[PET-MAD-S 1.6 (machine-learned potential)] CaHg₅ [F4̄3m, #216]: elastic stiffness constant C11 = 33.63 GPa, elastic stiffness constant C12 = 36.57 GPa, elastic stiffness constant C44 = -8.28 GPa
[PET-OMat-S (machine-learned potential)] AuAgPb6 [R-3m]: elastic stiffness constant C11 = 58.54 GPa, elastic stiffness constant C12 = 48.89 GPa, elastic stiffness constant C13 = 42.46 GPa, elastic stiffness constant C33 = 47.33 GPa, elastic stiffness constant C44 = 7.74 GPa
[MACE-MPA-0 (machine-learned potential)] AuCo₃In₄ [P3m1, #156]: elastic stiffness constant C11 = 56.40 GPa, elastic stiffness constant C12 = 59.81 GPa, elastic stiffness constant C13 = 71.93 GPa, elastic stiffness constant C33 = 128.6 GPa, elastic stiffness constant C44 = 11.22 GPa
[PET-MAD-S 1.6 (machine-learned potential)] fcc tantalum (remark: doubtful: the cell is unstable against strain in DFT): elastic stiffness constant C11 = 80.80 GPa, elastic stiffness constant C12 = 203.8 GPa, elastic stiffness constant C44 = 44.62 GPa
[PET-OMat-S+D3(BJ) (machine-learned potential)] Cd₂AsCl [R3m, #160] (remark: doubtful: the cell is unstable against strain in DFT): elastic stiffness constant C11 = 65.02 GPa, elastic stiffness constant C12 = 43.24 GPa, elastic stiffness constant C13 = 14.06 GPa, elastic stiffness constant C33 = 29.67 GPa, elastic stiffness constant C44 = -2.03 GPa
[PET-MAD-S 1.6 (machine-learned potential)] TaSTe [F-43m] (remark: doubtful: the cell is unstable against strain in DFT): elastic stiffness constant C11 = 53.85 GPa, elastic stiffness constant C12 = 38.93 GPa, elastic stiffness constant C44 = -1.86 GPa
[EAM (force field)] Co₂AgAl [Fm3̄m, #225]: elastic stiffness constant C11 = 90.80 GPa, elastic stiffness constant C12 = 113.8 GPa, elastic stiffness constant C44 = 60.08 GPa
[PET-OMat-S (machine-learned potential)] In₄N₃Sb [P3m1, #156] (remark: doubtful: the cell is unstable against strain in DFT): elastic stiffness constant C11 = 123.0 GPa, elastic stiffness constant C12 = 61.39 GPa, elastic stiffness constant C13 = 28.87 GPa, elastic stiffness constant C33 = 76.02 GPa, elastic stiffness constant C44 = -12.60 GPa
[PBE] CsLi3O2 [P-3m1]: elastic stiffness constant C11 = 14.91 GPa, elastic stiffness constant C12 = 13.95 GPa, elastic stiffness constant C13 = 6.38 GPa, elastic stiffness constant C33 = 11.17 GPa, elastic stiffness constant C44 = 2.24 GPa
[PET-OMat-S (machine-learned potential)] GaBAsSb [R3m, #160]: elastic stiffness constant C11 = 123.6 GPa, elastic stiffness constant C12 = 44.10 GPa, elastic stiffness constant C13 = 28.64 GPa, elastic stiffness constant C33 = 82.66 GPa, elastic stiffness constant C44 = -8.18 GPa
[SevenNet-0 (machine-learned potential)] Y₂CuS₄ [I4/mmm, #139]: elastic stiffness constant C11 = 170.7 GPa, elastic stiffness constant C12 = 50.01 GPa, elastic stiffness constant C13 = 62.07 GPa, elastic stiffness constant C33 = 168.7 GPa, elastic stiffness constant C44 = -246.1 GPa
[PBEsol] AsBNP [P3m1, #156] (remark: doubtful: the cell is unstable against strain in DFT): elastic stiffness constant C11 = 146.0 GPa, elastic stiffness constant C12 = 21.76 GPa, elastic stiffness constant C13 = 34.80 GPa, elastic stiffness constant C33 = 63.63 GPa, elastic stiffness constant C44 = -27.55 GPa
[MACE-MPA-0 (machine-learned potential)] SnZn₂S₃ [P3m1, #156]: elastic stiffness constant C11 = 68.09 GPa, elastic stiffness constant C12 = 44.95 GPa, elastic stiffness constant C13 = 23.52 GPa, elastic stiffness constant C33 = 100.9 GPa, elastic stiffness constant C44 = -43.95 GPa
[MACE-MPA-0 (machine-learned potential)] ZnSiSe3 [R3c]: elastic stiffness constant C11 = -4.46 GPa, elastic stiffness constant C12 = 121.3 GPa, elastic stiffness constant C13 = -1.67 GPa, elastic stiffness constant C33 = 36.17 GPa, elastic stiffness constant C44 = -16.47 GPa
[MACE-MPA-0 (machine-learned potential)] InBNSb [P3m1, #156], lattice fixed to that of InBNAs: elastic stiffness constant C11 = 155.0 GPa, elastic stiffness constant C12 = 117.5 GPa, elastic stiffness constant C13 = 155.3 GPa, elastic stiffness constant C33 = 311.7 GPa, elastic stiffness constant C44 = 0.90 GPa
[PET-MAD-S 1.6 (machine-learned potential)] Mg₂AsI [R3m, #160]: elastic stiffness constant C11 = 54.95 GPa, elastic stiffness constant C12 = 28.85 GPa, elastic stiffness constant C13 = 8.14 GPa, elastic stiffness constant C33 = -3.85 GPa, elastic stiffness constant C44 = 3.71 GPa
[MACE-MPA-0 (machine-learned potential)] RuSi2 [Fm-3m], on the lattice of CoSi2: elastic stiffness constant C11 = 195.6 GPa, elastic stiffness constant C12 = 285.9 GPa, elastic stiffness constant C44 = -5.87 GPa
[PET-OMat-S (machine-learned potential)] PtNiAuZn [F-43m]: elastic stiffness constant C11 = 140.7 GPa, elastic stiffness constant C12 = 176.4 GPa, elastic stiffness constant C44 = 87.23 GPa
[r2SCAN] cubic silver(I) oxide [Pn3̄m, #224]: elastic stiffness constant C11 = 83.67 GPa, elastic stiffness constant C12 = 82.36 GPa, elastic stiffness constant C44 = -0.89 GPa
[MACE-MPA-0 (machine-learned potential)] NiW₃ [Fm3̄m, #225]: elastic stiffness constant C11 = 232.0 GPa, elastic stiffness constant C12 = 246.8 GPa, elastic stiffness constant C44 = 89.84 GPa
[SevenNet-l3i5 (machine-learned potential)] InCuPtSn [F4̄3m, #216]: elastic stiffness constant C11 = 87.75 GPa, elastic stiffness constant C12 = 116.8 GPa, elastic stiffness constant C44 = -45.38 GPa
[PBEsol] BaCd2PAs [P4mm]: elastic stiffness constant C11 = 87.85 GPa, elastic stiffness constant C12 = 16.50 GPa, elastic stiffness constant C13 = 28.50 GPa, elastic stiffness constant C33 = 68.27 GPa, elastic stiffness constant C44 = -5.53 GPa
[PBE] L12 Nb₃Si (remark: doubtful: the cell is unstable against strain in DFT): elastic stiffness constant C11 = 114.0 GPa, elastic stiffness constant C12 = 210.2 GPa, elastic stiffness constant C44 = 71.39 GPa
[PBE] LiAlO₂ (lithium aluminum oxide) [R3̄m, #166] (remark: doubtful: the cell is unstable against strain in DFT): elastic stiffness constant C11 = 270.1 GPa, elastic stiffness constant C12 = 73.15 GPa, elastic stiffness constant C13 = 22.41 GPa, elastic stiffness constant C33 = 403.7 GPa, elastic stiffness constant C44 = -38.95 GPa
[PET-MAD-S 1.6 (machine-learned potential)] BiGaN₂ [P3m1, #156] (remark: doubtful: the cell is unstable against strain in DFT): elastic stiffness constant C11 = 234.1 GPa, elastic stiffness constant C12 = 85.28 GPa, elastic stiffness constant C13 = 32.00 GPa, elastic stiffness constant C33 = 90.34 GPa, elastic stiffness constant C44 = -14.31 GPa
[PET-OMAD-S (machine-learned potential)] PbCdSeTe [P3m1, #156]: elastic stiffness constant C11 = 43.61 GPa, elastic stiffness constant C12 = 23.15 GPa, elastic stiffness constant C13 = 20.55 GPa, elastic stiffness constant C33 = 48.88 GPa, elastic stiffness constant C44 = -20.43 GPa
[MACE-MPA-0 (machine-learned potential)] Ce2BiAlO6 [P4/mmm]: elastic stiffness constant C11 = 225.3 GPa, elastic stiffness constant C12 = 156.9 GPa, elastic stiffness constant C13 = 75.10 GPa, elastic stiffness constant C33 = 261.1 GPa, elastic stiffness constant C44 = -21.83 GPa
[SevenNet-0 (machine-learned potential)] Ru8SiGe3 [P-6m2]: elastic stiffness constant C11 = 267.9 GPa, elastic stiffness constant C12 = 305.3 GPa, elastic stiffness constant C13 = 201.6 GPa, elastic stiffness constant C33 = 337.6 GPa, elastic stiffness constant C44 = 20.49 GPa
[rev-vdW-DF2] InCl [I4/mmm] (remark: doubtful: the cell is unstable against strain in DFT): elastic stiffness constant C11 = 21.77 GPa, elastic stiffness constant C12 = 15.67 GPa, elastic stiffness constant C13 = 6.06 GPa, elastic stiffness constant C33 = 12.96 GPa, elastic stiffness constant C44 = -0.93 GPa
[MACE-MPA-0 (machine-learned potential)] Cs2LaTa2O8 [P4/mmm]: elastic stiffness constant C11 = 167.6 GPa, elastic stiffness constant C12 = 2.68 GPa, elastic stiffness constant C13 = 28.99 GPa, elastic stiffness constant C33 = 69.87 GPa, elastic stiffness constant C44 = -9.53 GPa
[PET-OMat-S (machine-learned potential)] PbZnSeTe [R3m, #160]: elastic stiffness constant C11 = 8.59 GPa, elastic stiffness constant C12 = 62.51 GPa, elastic stiffness constant C13 = 0.72 GPa, elastic stiffness constant C33 = 17.87 GPa, elastic stiffness constant C44 = -40.49 GPa
[SevenNet-0 (machine-learned potential)] In2HfTaSi2 [P-3m1]: elastic stiffness constant C11 = 111.5 GPa, elastic stiffness constant C12 = 171.5 GPa, elastic stiffness constant C13 = 92.90 GPa, elastic stiffness constant C33 = 201.9 GPa, elastic stiffness constant C44 = 0.09 GPa